First-principles data

PBEsol predicts that the (100) surface of TaNbSb2 [Imm2] (5.5 Å film) has a DOS(EF) of 0.911 states/eV per atom.

PBE gives a (100) thin film of ZrO2 (slab thickness of about 9 Å) an E_vac − E_VBM of 5.1 eV.

PET-OMAD-S (machine-learned potential) gives substitutional Cl on the C site (Cl_C) (next to 6 Ti) in TiVRuC [P-3m1, No. 164] (1 out of 8) a substitutional energy of 1.6 eV.

PBEsol predicts that Ni6CuAl [P4/mmm, No. 123] has a D(E) averaged from about 0.4 eV below to about 0.4 eV above EF of 1.126 states/eV per atom, a near-EF spin polarization of -32.86 % and a maximum atom-resolved spin moment of 0.411 μ_B.

LAK predicts that Pb4HfTiSn2O12 [I4mm] has a hole effective mass (harmonic mean over directions) of 0.819 m0.

PBE+D3(BJ) gives a two-dimensional crystal of InPN2 [P3m1, No. 156] (2-layer-thick film) (remark: doubtful) a work function φ of 4.1 eV.

MACE-MPA-0 (machine-learned potential) gives CuZnO2 [P3m1, No. 156] (remark: without LO-TO splitting) a maximum zone-center phonon frequency (no LO-TO splitting) of 441 1/cm.

PBEsol predicts that Ir2PtNiSi4 [Pm] has an average volume per atom of 14 A^3/atom.